C15 lanthanum dialuminide, (3 1 1) facet
functional: DFT (r2SCAN)
surface energy σ: 1.1 J/m²

FeNi11Ga2Al2 [P4/mmm]
functional: DFT (r2SCAN)
total magnetic moment per atom: 0.4 μB/atom

Ni2Ir3Zn3 [P4/mmm]
functional: DFT (r2SCAN)
calculated density: 14.46 g/cm³
energy relative to the most stable decomposition products: 38 meV atom⁻¹
cohesion energy: 4.54 eV/atom
D(E_F): 0.56 per eV per atom

Cd2In2Te5 [C2], (0 0 1) facet
functional: PET-MAD
adsorption energy of intact H2S from a machine-learned potential, with geometries optimized by the same potential: -0.77 eV

CuTaO3 [R-3c]
functional: DFT (r2SCAN)
remark: no self-trapped carrier was found
self-trapping energy E_ST for electrons: 0.00 eV

antiperovskite Ca3SnO [Pm-3m], (211) surface
functional: DFT (r2SCAN)
surface energy σ: 1.0 J/m²

Ni9Cu3Ge4P2 [P-62m]
functional: DFT (r2SCAN)
shear elastic modulus: 55 GPa
E: 150 GPa

Li2GeO3 (lithium metagermanate) [C2/c], V_Ge (q = 0)
functional: DFT (r2SCAN)
total magnetic moment change ΔM upon vacancy formation: 0.00 μ_B

HfTi4N4 [I4/m]
functional: DFT (r2SCAN)
calculated density: 7.18 g/cm³
energy relative to the most stable decomposition products: 47 meV atom⁻¹
cohesion energy: 6.68 eV/atom
D(E_F): 0.48 per eV per atom

SmRu2Si2 [P21/m], (1 0 3) facet
functional: DFT (r2SCAN)
E_vac − E_F: 4.1 eV

Lu3C [P-3m1]
functional: DFT-LDA
bulk elastic modulus: 68 GPa

Hf2ZnBi2 [I4/mmm]
functional: r²SCAN+rVV10
calculated density: 11.64 g/cm³
cohesion energy: 4.17 eV/atom
D(E_F): 0.564 per eV per atom

Ti4AgGa7Al4 [Immm], (2 1 1) facet
functional: DFT (r2SCAN)
surface energy σ: 1.3 J/m²

NdNi2Si2 [I4/mmm], (1 0 3) facet
functional: RPBE
E_ads(H) from RPBE: -0.32 eV
E_ads(N) from RPBE: -0.57 eV
RPBE adsorption energy of H relative to that of N: 0.25 eV

TaMo7N12 [Cm], (0 2 3) facet
functional: DFT (r2SCAN)
surface energy σ: 2.0 J/m²

Th4Te5 [I4/m]
functional: DFT (r2SCAN)
enthalpy of formation: -1.3 eV/atom

Al4Sn3Ta3S20 [P1]
functional: DFT (r2SCAN)
calculated density: 3.99 g/cm³
energy relative to the most stable decomposition products: 73 meV atom⁻¹
cohesion energy: 4.43 eV/atom

PbGa8Ti7O28 [P1]
functional: hybrid DFT (HSE06)
theoretical VBM–CBM gap: 4.1 eV

Li2CdGeO4 [Pc]
functional: SCAN
total magnetic moment per atom: 0.0 μB/atom

MgGa6GeP8 [I-42m]
functional: DFT (r2SCAN)
calculated density: 3.83 g/cm³
cohesion energy: 3.58 eV/atom

SrCa3Mn8O16 [Pm]
functional: r²SCAN+U
shear elastic modulus: 75 GPa
E: 187 GPa

LuTa4Re3Os2 [R-3m], (01-12) surface
functional: DFT (r2SCAN)
surface energy σ: 3.2 J/m²

NaReN2 [P63/mmc]
functional: r²SCAN+rVV10
calculated density: 9.53 g/cm³
energy relative to the most stable decomposition products: -214 meV atom⁻¹
cohesion energy: 5.18 eV/atom

CsZr14Ga4Si8Bi2 [Immm]
functional: DFT (r2SCAN)
theoretical VBM–CBM gap: 0.0 eV

CuAlGe2N4 [Pc]
functional: hybrid DFT (HSE06)
theoretical VBM–CBM gap: 2.5 eV

Fr2O (francium oxide) [Pnma]
functional: hybrid DFT (HSE06)
theoretical VBM–CBM gap: 1.9 eV

RbY2Te3 [P63/mmc]
functional: r²SCAN+rVV10
remark: the magnetic order is undecided
maximum local magnetic moment: 0.08 μ_B
volume magnetization μ_0M: 0.02 T
absolute spin polarisation at the Fermi level: 17 %
energy of the lowest non-ferromagnetic order relative to the ferromagnetic state: 3 meV per magnetic atom

HoMn2O4 [P2/m]
functional: r²SCAN+U
remark: 4f moments left out
total magnetic moment per atom: 0.0 μB/atom

LuMoO3 [Pnma], V_Lu (q = 0)
functional: DFT (r2SCAN)
total magnetic moment change ΔM upon vacancy formation: 1 μ_B

Li2Cu2Mg2PH4Cl9 [P1]
functional: DFT (r2SCAN)
bulk elastic modulus: 15 GPa

ZrTaSi2PS [P21/m]
functional: DFT (r2SCAN)
V/N: 16 Å³ per atom

Sc3CO2 [C2/c]
functional: DFT (r2SCAN)
calculated density: 4.28 g/cm³
energy relative to the most stable decomposition products: -32 meV atom⁻¹
cohesion energy: 6.79 eV/atom
D(E_F): 0.22 per eV per atom